Simulation summary

LiSr3OsO6 [R-3c] | r2SCAN | ⟨V$_{Bader}$⟩(Li) 3.5 Å³ | ⟨V$_{Bader}$⟩(Sr) 16.3 Å³ | ⟨V$_{Bader}$⟩(Os) 10.5 Å³ | ⟨V$_{Bader}$⟩(O) 14.6 Å³
Fe2 Ga1 In1 Ir2 Ti2 [P$\bar{4}$m2] | r2SCAN | average Ti Bader charge 1.43 e | average Fe Bader charge 0.00 e | average Ir Bader charge -1.73 e | average In Bader charge 0.27 e | average Ga Bader charge 0.34 e
As2 Pd8 Zn1 [Cm] | r2SCAN | magnitude of C$_Q$(As) 32.3 MHz | highest NQR transition frequency for As 17.8 MHz
Ga4 In5 Zn1 [C2/m] | r2SCAN | plasma energy 7.45 eV | root-mean-square Fermi velocity 11.1 ×10⁵ m/s | figure of merit ρ$_{0λ}$ 10.3 ×10⁻¹⁶ Ω m² | lowest Drude plasma frequency 6.89 eV | maximum plasma frequency 8.04 eV | ρλ product along the best axis 9.02 ×10⁻¹⁶ Ω m²